BiAlS [Pnma, orthorhombic] / DFT (r2SCAN) / near-Fermi-level density of states (DOS, window half-width ≈ 0.4 eV) 0.209 states/eV per atom
MnSi (manganese monosilicide) [Pm-3m, cubic] / MS2 / near-Fermi-level density of states (DOS, window half-width ≈ 0.2 eV) 0.983 states/eV per atom / mean Fermi velocity ⟨vF⟩ 3.888 10⁵ m/s
B2 NiTi [Pm-3m], at 8 GPa / DFT (PBEsol) (remark: doubtful: two programs disagree under PBEsol) / n(589 nm) 2.552
FeMg2O4 [Cmmm, orthorhombic], spins up-up-down / DFT (PBEsol) / near-Fermi-level density of states (DOS, window half-width ≈ 0.4 eV) 0.468 states/eV per atom / spin polarization ratio near the Fermi energy -32.61 % / maximum spin magnetic moment on a single atom 1.753 μB
SrBr2 (strontium bromide) [R-3m, rhombohedral] / rev-vdW-DF2 / CBM effective mass 0.33 m₀
B6P2AsSb3 [P3m1, trigonal] / TASK (remark: doubtful: the gap is so narrow that the bands may be inverted) / CBM effective mass 0.37 m₀
Ga2Hf6C [P4/mmm, tetragonal] / vdW-DF-cx / theoretical band gap 0.0 eV
Au5Mo [P2/m, monoclinic], -1.6% biaxial strain in the (001) plane / EAM (force field) / atomic volume 17 Å³/atom
Nb13CuO33 [C2/m, monoclinic], +4.5% biaxial strain in the (100) plane / PET-MAD-S 1.6 (machine-learned potential) / total energy per atom referenced to zero strain 42.41 meV/atom / mean biaxial stress (tension positive) 9.747 GPa
Na2SeS [P63mc], -0.8% biaxial strain in the (10-10) plane / LMBJ / theoretical band gap 2.2 eV
Bi2Zr3Sb [Cmcm, orthorhombic], -1.5% uniaxial strain along [010] / hybrid DFT (HSE06) / theoretical band gap 0.0 eV
ordered Mg0.5Zn0.5Pt3 [Fm-3m, cubic], -2.4% biaxial strain in the (111) plane, other dimensions held / WC / near-Fermi-level density of states (DOS, window half-width ≈ 0.2 eV) 0.821 states/eV per atom